Computed values

KH8N3 (space group C222_1), neutral K vacancy defect, calculated in a cell of 48 atoms by r2SCAN+D3(BJ) -> total spin magnetic moment of the cell 1 μ_B, largest atomic spin magnetic moment 0.096 μ_B
SnGe (space group P6_3/mmc), (10-10) surface plane, slab thickness 11.2 Å, H-passivated by DFT (r2SCAN) -> excess energy per unit surface area vs. the bulk and free H2 molecules 0.373 J/m^2
β-thorium disilicide, neutral Si self-interstitial, calculated in a cell of 24 atoms by DFT (r2SCAN) -> maximum change in position of a host atom 0.549 Å
Ti3Au5 (space group P4/mmm), Ti-site Nb (next to 10 Au), 8.33% Nb doping by DFT (r2SCAN) -> N(E) within ~0.4 eV of E_F 0.618 states/eV per atom, spin polarization near the Fermi level 27.43 %, total spin magnetic moment of the cell 9.421 μ_B, largest atomic spin magnetic moment 0.755 μ_B
Hf2S3Se, Se-site Te in a sheet, site fraction 1/6 by hybrid DFT (HSE06) -> ionization potential (IP) 6.54 eV
Ta5W4Ru (space group P4/mmm), (110) surface, 4.5 Å film by r2SCAN+SOC -> WF 4.64 eV
Ag3Hg2In3Te8 (space group P-4), Hg-site Cd (site 1 of 2), site fraction 1/4 by M06-2X -> computed widest gap in the density of states around E_F 3.099 eV, computed gap between the highest occupied and lowest unoccupied levels 3.099 eV
Nb6WPt (space group I4/mmm), (100) surface plane, 4.6 Å thick film by DFT (PBEsol) -> surface energy σ 2.48 J/m^2